Ca2HfPt4Si3 in #115 by r²SCAN => ⟨V_Bader⟩(Ca) 13.0 Å3, ⟨V_Bader⟩(Hf) 14.3 Å3, ⟨V_Bader⟩(Pt) 25.2 Å3, ⟨V_Bader⟩(Si) 14.3 Å3
Li2PbThSe4 in #10 by HSE => computed electronic band gap 1.74 eV
KNaReH9 in #62 by r²SCAN => V_zz at the K nucleus 0.52 ×10²¹ V/m², K quadrupolar asymmetry parameter η_Q 0.59, magnitude of e²qQ/h at the K site 0.759 MHz, highest ν_NQR(K) 0.401 MHz, V_zz at the Na nucleus -0.25 ×10²¹ V/m², Na quadrupolar asymmetry parameter η_Q 0.32
WPt4 in #87 by r²SCAN => volume 15.2 Å^3/atom
La2YRh9 in #166 by r²SCAN => reflectivity (450 nm) 58 %, reflectivity (550 nm) 63 %, reflectivity (633 nm) 64 %, reflectivity (650 nm) 64 %
C3H5N5O6 in #2 by r2SCAN+rVV10 => E_hull 639 meV/atom, atomisation energy per atom 4.20 eV/atom, density ρ 1.93 g/cm3
MnAlSi in #107 by r²SCAN => ΔE(VB1–VB2) 0.37 eV
MgNiPtO4 in Imma by HSE => computed minimum direct energy gap 2.43 eV, computed electronic band gap E_g with SOC included 2.47 eV